First-principles data

| crystal | system | functional | remark | result |
|---|---|---|---|---|
| α-cristobalite SiO2(101) slab with single (Q3) silanols at a coverage of 4.9 nm⁻² | C atom (in C3H7ClSi; bonded to 2 H and 2 C) of the adsorbed product of the step O-Si(nPr)Cl2* + H → O-Si(nPr)Cl* + HCl (earlier: Si(nPr)Cl3 binds at O-H and loses Cl as HCl), coverage 0.61 per nm² | r2SCAN+rVV10 | the product may have lower forms | shortest C–H bond 1.09 Å; maximum bond distance r_max(C–H) 1.10 Å; shortest C–C bond 1.52 Å; length of the longest carbon–carbon bond 1.53 Å; vertical distance above the highest heavy atom of the adsorbate-free surface 1.3 Å |
| bare Mo(110) | C atom (bonded to 3 H and O; one of 4 alike) of intact adsorbed Hf(OMe)4, coverage 0.89 per nm² | r2SCAN+rVV10 | - | shortest C–H bond 1.09 Å; maximum bond distance r_max(C–H) 1.10 Å; interatomic distance between bonded C and O atoms 1.42 Å; vertical distance above the highest heavy atom of the adsorbate-free surface 3.2 Å |
| Ru(0001), with a quarter layer of O in hcp hollows (2×2) | C atom (in C4H10Ga; bonded to 3 H and C; one of 2 alike) of reacted GaEt3 (split into C4H10Ga (on Ru) and C2H5 (on Ru)), coverage 0.99 per nm² | r2SCAN+rVV10 | other products may be lower | shortest C–H bond 1.09 Å; maximum bond distance r_max(C–H) 1.12 Å; C-C bond distance 1.52 Å; vertical distance above the highest heavy atom of the adsorbate-free surface 1.7 Å |